Calculated properties

We ran r2SCAN on the substitutional-interstitial Cu-O pair (Cu on the Ru site) in ruthenium (P63/mmc) (supercell with 96 lattice sites) (remark: not checked against measurements; the interaction reaches far, so further shells and periodic images may matter; only an order of magnitude, with no vibrational entropy) and found that its base-10 logarithm of the mass-action constant for pair formation at 100 °C (dilute solution, concentrations per host atom) is 7.1 and its base-10 logarithm of the mass-action constant for pair formation at 400 °C (dilute solution, concentrations per host atom) is 3.9.